Crystal, System, Functional, Remark, Quadrupole coupling C_Q of ¹⁷O [MHz], Field-gradient asymmetry η
"InGaZnO4 (amorphous, low density, 5.24 g/cm³)", "O atom (bonded to 2 In, 1 Ga and 1 Zn; 3.97 Å from the defect) at an O vacancy (charge 0; the missing O was bonded to 2 Ga and 2 Zn; nearest metals Ga at 1.5 Å, Ga at 1.6 Å, Zn at 2.5 Å, Zn at 3.3 Å and Zn at 3.6 Å)", DFT-r2SCAN, such values missed their lab check; a learned potential made the glass, 2.98, 0.46